Simulation summary

Calculations on ZrV2C2 in Immm with r2SCAN+D3(BJ) yield a ΔHf of -0.8 eV per atom. With PET-OMAD-S+D3(BJ) (machine-learned potential), we obtain for Sr2SCl2 in R-3m (remark: without LO-TO splitting) a highest phonon wavenumber at q = 0 (without LO–TO splitting) of 240 cm⁻¹. Calculations on Al5N2PAs2 in R3m with PBE0 yield a theoretical Eg^dir of 0.621 eV. Calculations on beryllium peroxide (BeO2) in Pa-3 with N12 (remark: without LO-TO splitting) yield a highest phonon wavenumber at q = 0 (without LO–TO splitting) of 969 cm⁻¹. With DFT-PBEsol, we obtain for TiGaN2 in R3m (remark: without LO-TO splitting) a highest phonon wavenumber at q = 0 (without LO–TO splitting) of 668 cm⁻¹. With DFT-PBEsol, we obtain for WRu3 in P63/mmc a DOS near EF (about ±0.2 eV) of 1.034 states/eV per atom. With DFT-PBEsol, we obtain for PbCl2 in Fm-3m a ρ of 5.568 g/cm3, a ⟨dNN⟩ of 2.998 Å, an a-axis lattice constant of 6.923 Å and an average distance from Pb to its 8 nearest neighbors of 2.998 Å. In experiments on PbCl2 (cotunnite, Pnma), the density is 5.8 g/cm³ (specific gravity). Calculations on SrCuAgGeS3Se in P1 (at 4 GPa) with PET-OMAD-S (machine-learned potential) yield a wavenumber of the lowest-lying optical phonon at the Brillouin zone centre (negative if imaginary) of 50.47 cm⁻¹. Calculations on PdMn7 in Fm-3m (under biaxial strain of -3% in the (001) plane) with DFT-PBEsol (remark: doubtful: the cells may be in different spin or electronic states, so their differences needn't come from the stated change) yield a net magnetization of 0.2 μB/atom. With optB88-vdW, we obtain for HfTiCSi in Pmn21 a DOS near EF (about ±0.2 eV) of 0.358 states/eV per atom. With DFT-r2SCAN, we obtain for Ca4Mg4SnGe3 in I4mm a volume per atom of 25 Å³/atom. Calculations on Al2Ga2P2NSb in Pmm2 with DFT-HSE06 (remark: without LO-TO splitting) yield a highest phonon wavenumber at q = 0 (without LO–TO splitting) of 544 cm⁻¹. With optPBE-vdW, we obtain for V4SnTe8 in F-43m a net magnetization of 0.3 μB/atom. Calculations on Pt3Rh in Pm-3m with DFT-HSE06 (remark: without LO-TO splitting) yield a highest phonon wavenumber at q = 0 (without LO–TO splitting) of 208 cm⁻¹. With DFT-PBEsol, we obtain for Ti3Co2Cu in P4/mmm (+1.5% biaxial strain in the (001) plane) a volume per atom of 13 Å³/atom. With DFT-PBEsol, we obtain for Be3MgSeTe3 in R3m an incompressibility of 54 GPa. With rSCAN, we obtain for In2SSe2 in Imm2 a theoretical bandgap of 1.2 eV. With DFT (LDA), we obtain for MgZr2Zn in P4/mmm (remark: doubtful) a mean carrier speed at the Fermi energy of 3.741 10⁵ m/s. With DFT-PBEsol, we obtain for Sn3As2SeS5 in P1 (-1% biaxial strain in the (010) plane) an a-axis lattice constant of 6.476 Å, a unit cell dimension b of 6.867 Å, a unit cell dimension c of 6.961 Å, a ρ of 4.539 g/cm3, a ⟨dNN⟩ of 2.454 Å and a shortest bond length from As to its first coordination sphere of 2.275 Å. Calculations on V2PdN in P63/mmc with PET-MAD-S 1.6 (machine-learned potential) yield a single-crystal elastic constant C44 of 56.19 GPa, a ν (Hill average) of 0.366, a longitudinal acoustic velocity (polycrystalline average) of 6.213 km s⁻¹, a S-wave velocity of the polycrystalline material of 2.856 km s⁻¹ and a Debye characteristic temperature from elastic data of 424.8 K. Calculations on Hg2Br3I in Cm (at 0.5 GPa) with DFT (LDA) (remark: doubtful: it relaxed to a cell whose proportions differ from the given one's by over 8%) yield a wavenumber of the lowest-lying optical phonon at the Brillouin zone centre (negative if imaginary) of 20.16 cm⁻¹. With DFT-PBEsol, we obtain for CoMg in Pm-3m a theoretical bandgap of 0.0 eV. With DFT (LDA), we obtain for K2NaAs in F-43m a volume per atom of 26 Å³/atom. Calculations on Ta6MoRh in Cmmm (fixed V6MoRh cell) with LDA (VWN) yield a DOS near EF (about ±0.2 eV) of 0.445 states/eV per atom. Calculations on InGa5AlSb7 in R3m with HSE12s yield a theoretical bandgap of 0.7 eV. Calculations on CaScPO in Pmma with DFT-r2SCAN (remark: doubtful: the gap is so narrow that the bands may be inverted) yield a directional harmonic mean hole mass ⟨1/mh*⟩⁻¹ of 0.158 m₀. Calculations on thallium hexafluoroarsenate (TlAsF6) in R-3 (under biaxial strain of +3% in the (11-20) plane) with DFT-r2SCAN yield a volume per atom of 16 Å³/atom. Calculations on HfSnO4 in I41/amd with DFT-PBEsol yield a direction-averaged optical dielectric constant of 4.955, a directionally averaged long-wavelength refractive index of 2.226 and a ne − no of 0.233. Calculations on ScAl2N3 in I-4m2 with DFT-r2SCAN yield a ΔHf of -1.6 eV per atom. With DFT-HSE06, we obtain for Mg2STe in P3m1 a theoretical Eg^dir of 2.372 eV. Calculations on awaruite (Ni3Fe) (under biaxial strain of +2.4% in the (001) plane) with EAM (force field) yield a strain energy per atom of 4.956 meV/atom and a half-trace of the in-plane stress tensor (compression negative) of 2.594 GPa. With PET-OMat-S (machine-learned potential), we obtain for AuInSe2 in R-3m a volume per atom of 29 Å³/atom.